Computed values

cubic KAg₃S₂ (Fd3̄m) by r²SCAN+SOC → SOC-induced valence-band spin splitting 0.00 meV, valence-band spin-splitting coefficient α 0.00 eV Å, SOC-induced conduction-band spin splitting 0.00 meV, spin-splitting coefficient α for conduction electrons 0.00 eV Å